First-principles data

[PBEsol] ScRhCu3Zn (R3m): ω_log = 15.9 meV, London magnetic penetration depth of the defect-free crystal = 61 nm, superconducting coherence length in the clean limit = 673 nm, λ × mean-squared phonon energy = 147 meV²
[r²SCAN] La2TeI2 (R-3m, No. 166): solar absorptance of a flat surface = 64 %, −ε1/ε2 at 633 nm = 0.06, reflectance (633 nm) = 29 %, reflectance contrast between polarisations at 633 nm = 6 points, ωp,mid/ωp,max (principal values) = 1
[LDA] OsB (P-6m2): TD-DFT reflectivity R at λ = 58.4 nm = 43.2 %, TD-DFT reflectivity R at λ = 30.4 nm = 1.97 %, absorption length at 58.4 nm (TDDFT) = 4.3 nm, absorption length at 30.4 nm (TDDFT) = 22.0 nm
[r²SCAN] Na3SbS4 (I-43m): r2SCAN-calculated ε_inf = 4.37
[r2SCAN+rVV10] PbBi2Po2Te2 (R-3m) (remark: without LO-TO splitting): highest Γ-point phonon frequency = 134 cm⁻¹
[the Bethe-Salpeter equation (on r2SCAN's bands)] RbLuO2 (R-3m, No. 166): Eb^BSE (lowest singlet exciton) = 0.668 eV, energy offset ΔE of the lowest optically bright exciton from the lowest singlet state = 0.000 meV, energy spacing from the lowest singlet exciton (S1) to the first nondark one = 0.000 meV
[a learned potential, quasi-harmonic to first order, on a structure that the potential relaxed and DFT didn't] La2Ni3CuP4 (P-4m2, No. 115): αL (directional avg., 300 K, ML potential) = 12.8 ppm/K, mean linear thermal expansion coefficient from 300 to 1000 K predicted by a machine-learning potential = 13.6 ppm/K, Grüneisen parameter γ at 300 K (MLIP) = 2.08, thermal pressure coefficient αK_T at 300 K (MLIP) = 5.04 MPa/K, linear thermal expansion coefficient along the a axis at 300 K from a machine-learning potential = 14.1 ppm/K, coefficient of thermal expansion in the b direction at 300 K calculated with a machine learning interatomic potential = 14.1 ppm/K
[r2SCAN, of the electrons alone, at long wavelengths] Na2W2O7 (sodium ditungstate) (Cmce, No. 64): refractive index = 1.758, n_max − n_min = 0.200